Calculated properties

PBEsol gives a neutral vacant germanium site (Va_Ge) (site 1 of 2) in Ge5N8Si (I-4) (supercell of 28 atoms) a total magnetization of the cell of 4 μ_B and a maximum local spin moment of 0.258 μ_B.